DFT results

Task: estimate the SevenNet-0 (machine-learned potential) result for intermetallic FeCo4Mn (P6/mmm) (-2.4% strain applied along the [0001] axis).
Answer: energy relative to the unstrained cell 5.396 meV/atom and uniaxial stress, positive in tension -6.532 GPa

Task: estimate the DFT (r2SCAN) result for ordered Sn0.25Ge0.75S0.5Se0.5 (R3m) (biaxially strained by -1% in the (0001) plane) (remark: doubtful: it relaxed to a cell whose proportions differ from the given one's by over 8%).
Answer: energy relative to the unstrained cell 0.732 meV/atom and mean in-plane stress, positive in tension -0.453 GPa

Task: estimate the DFT (r2SCAN) result for Cd5S4Se (Cm) (+1.5% uniaxial strain along [010]).
Answer: energy relative to the unstrained cell 0.858 meV/atom and uniaxial stress, positive in tension 0.702 GPa

Q: What does DFT (LDA) give for ordered HgSe0.4Te0.6 (R3m) (-0.75% strain applied along the [1-100] axis)?
A: The energy relative to the unstrained cell is 0.176 meV/atom and the uniaxial stress, positive in tension is -0.259 GPa.

Task: estimate the AM05 result for ordered Sn0.25Ge0.625Si0.125 (P3m1) (-3% strain applied along the [0001] axis).
Answer: energy relative to the unstrained cell 8.658 meV/atom and uniaxial stress, positive in tension -3.701 GPa

Task: estimate the r²SCAN+D3(BJ) result for HS2Sb (C2/m) (biaxially strained by +2.4% in the (010) plane).
Answer: energy relative to the unstrained cell 2.757 meV/atom and mean in-plane stress, positive in tension 0.800 GPa

Task: estimate the DFT (PBEsol) result for the indium gallium zinc oxide InGaZnO4 (R3m) (shear strain of +1.5% between the [0001] and [11-20] directions).
Answer: energy relative to the unstrained cell 0.492 meV/atom and shear stress 0.902 GPa

Q: What does PET-MAD-S 1.6+D3(BJ) (machine-learned potential) give for Br2FLa (P6_3/mmc) (under uniaxial strain of +1.5% in the [11-20] direction, other dimensions fixed)?
A: The energy relative to the unstrained cell is 1.709 meV/atom and the uniaxial stress, positive in tension is 1.363 GPa.

Q: What does rigid-ion Morse (force field) give for h-BN-type MgO (under biaxial strain of +1.5% in the (11-20) plane, other dimensions fixed)?
A: The energy relative to the unstrained cell is 4.454 meV/atom and the mean in-plane stress, positive in tension is 4.065 GPa.

Task: estimate the DFT (LDA) result for GeLi2PbS4 (I-42m) (-2.4% strain applied along the [001] axis).
Answer: energy relative to the unstrained cell 1.766 meV/atom and uniaxial stress, positive in tension -1.221 GPa

Task: estimate the hybrid DFT (HSE06) result for Ga2Al4N3As3 (Cm) (-0.8% uniaxial strain along [100]).
Answer: energy relative to the unstrained cell 0.379 meV/atom and uniaxial stress, positive in tension -0.970 GPa

Q: What does PET-OMat-S (machine-learned potential) give for rhombohedral Bi (+1.5% strain applied along the [1-100] axis)?
A: The energy relative to the unstrained cell is 1.233 meV/atom and the uniaxial stress, positive in tension is 0.665 GPa.

Task: estimate the PET-OMAD-S+D3(BJ) (machine-learned potential) result for In2Ga4NP4As (P1) (-1% biaxial strain in the (100) plane).
Answer: energy relative to the unstrained cell 1.722 meV/atom and mean in-plane stress, positive in tension -1.407 GPa

Task: estimate the MACE-MPA-0 (machine-learned potential) result for Mn2CoSn (F-43m) (+2.4% uniaxial strain along [111], other dimensions held).
Answer: energy relative to the unstrained cell 5.941 meV/atom and uniaxial stress, positive in tension 5.539 GPa

Task: estimate the r²SCAN+D3(BJ)-ATM+SOC result for GeO4Ti (Cc) (biaxially strained by -2% in the (100) plane).
Answer: energy relative to the unstrained cell 0.624 meV/atom and mean in-plane stress, positive in tension -0.256 GPa

Task: estimate the PET-OMat-S (machine-learned potential) result for CoAuBi3 (P21/m) (+1% biaxial strain in the (001) plane).
Answer: energy relative to the unstrained cell 1.118 meV/atom and mean in-plane stress, positive in tension 0.698 GPa

Q: What does DFT (r2SCAN) give for chalcopyrite CdGeP2 (I-42d) (-0.5% biaxial strain in the (001) plane)?
A: The energy relative to the unstrained cell is 0.352 meV/atom and the mean in-plane stress, positive in tension is -0.506 GPa.

Q: What does PET-OMat-S (machine-learned potential) give for Cu2ZnSnS4 (I-42m) (+2.25% uniaxial strain along [100], other dimensions held)?
A: The energy relative to the unstrained cell is 2.919 meV/atom and the uniaxial stress, positive in tension is 2.011 GPa.

Task: estimate the DFT (PBEsol) result for BPSi2 (I-42d) (-1.2% strain applied along the [100] axis).
Answer: energy relative to the unstrained cell 1.313 meV/atom and uniaxial stress, positive in tension -2.166 GPa

Q: What does DFT (PBEsol) give for cubic TiS2 (Fd-3m) (+4.5% shear strain between [110] and [001])?
A: The energy relative to the unstrained cell is 4.747 meV/atom and the shear stress is 1.815 GPa.

Q: What does SevenNet-l3i5 (machine-learned potential) give for CaZn7O8 (P3m1) (+2.25% biaxial strain in the (10-10) plane, other dimensions held)?
A: The energy relative to the unstrained cell is 10.22 meV/atom and the mean in-plane stress, positive in tension is 5.376 GPa.

Task: estimate the DFT (PBEsol) result for GeSi2 (I-4m2) (-1% biaxial strain in the (001) plane).
Answer: energy relative to the unstrained cell 2.147 meV/atom and mean in-plane stress, positive in tension -1.625 GPa

Task: estimate the DFT (r2SCAN) result for InGa2BP4 (R3m) (-0.5% biaxial strain in the (0001) plane).
Answer: energy relative to the unstrained cell 0.568 meV/atom and mean in-plane stress, positive in tension -0.947 GPa

Task: estimate the SOGGA11 result for SiSn (P-6m2) (-0.8% biaxial strain in the (0001) plane).
Answer: energy relative to the unstrained cell 1.711 meV/atom and mean in-plane stress, positive in tension -1.141 GPa

Task: estimate the PET-OMat-S (machine-learned potential) result for AlGaSb2O8 (P2) (+1% biaxial strain in the (001) plane).
Answer: energy relative to the unstrained cell 2.208 meV/atom and mean in-plane stress, positive in tension 3.249 GPa

Q: What does DFT (r2SCAN) give for BaAlGaB2O7 (R3) (+1.2% uniaxial strain along [11-20])?
A: The energy relative to the unstrained cell is 0.723 meV/atom and the uniaxial stress, positive in tension is 1.374 GPa.

Q: What does DFT (LDA) give for 3R graphite (C) (shear strain of +1.12% between the [1-100] and [11-20] directions)?
A: The energy relative to the unstrained cell is 1.497 meV/atom and the shear stress is 4.975 GPa.

Q: What does r²SCAN+D4 give for ordered InAs0.4Sb0.6 (R3m) (biaxially strained by +0.75% in the (11-20) plane)?
A: The energy relative to the unstrained cell is 0.977 meV/atom and the mean in-plane stress, positive in tension is 0.674 GPa.

Task: estimate the PET-OMat-S (machine-learned potential) result for the barium lanthanum tantalum oxide Ba2LaTaO6 (R-3) (under biaxial strain of -3% in the (0001) plane, other dimensions fixed).
Answer: energy relative to the unstrained cell 29.74 meV/atom and mean in-plane stress, positive in tension -10.28 GPa

Q: What does DFT (PBEsol) give for MgSe (R3m) (+3% uniaxial strain along [1-100], other dimensions held)?
A: The energy relative to the unstrained cell is 5.009 meV/atom and the uniaxial stress, positive in tension is 2.027 GPa.

Task: estimate the rigid-ion Morse (force field) result for K2NiF4-type O4Sr2Ti (under biaxial strain of +1.5% in the (110) plane, other dimensions fixed).
Answer: energy relative to the unstrained cell 5.442 meV/atom and mean in-plane stress, positive in tension 4.024 GPa

Q: What does rigid-ion Morse (force field) give for rock-salt BaO (Fm-3m) (+1.6% uniaxial strain along [001])?
A: The energy relative to the unstrained cell is 2.084 meV/atom and the uniaxial stress, positive in tension is 1.946 GPa.